DFT results

compound; space group; case; functional; remark; magnetization M [μ_B/atom]
Li2EuGeS4; I-42m, no. 121; -; HSE06; -; 0.88
Fe2Cr3O12; P21/c, no. 14; -; LDA+U; "not the ground state; doubtful: the cell isn't fully relaxed"; 0.59
FeCo2Ni2; R3m; +1.5% biaxial strain in the (0001) plane; r²SCAN; -; 1.56
ReTe2Cl12; P-1, no. 2; uniaxially strained by -2.4% along [001]; B1WC; -; 0.20
Cr2AgSe4; Fd-3m, no. 227; noncollinear tetrahedral spin configuration; AM05; -; 0.00
Zr2VS4Te2; Cm, no. 8; strained +1.5% in shear between [010] and [001]; rev-vdW-DF2; -; 0.14
CoAg7; Fm-3m, no. 225; -; rVV10; not the ground state; 0.23
CoPt2; Immm, no. 71; parallel magnetic moments; PBEsol; -; 0.86
UIrSi; Pnma, no. 62; +1.5% biaxial strain parallel to (001), zero out-of-plane strain; r²SCAN; -; 0.64
Fe2NiB; Pnma, no. 62; -; LDA; -; 1.06
Sn2VS3Te3; P3m1, no. 156; -; r2SCAN+rVV10; -; 0.15
Cr3IrN; Pm-3m, no. 221; -; r2SCAN+SOC; -; 0.55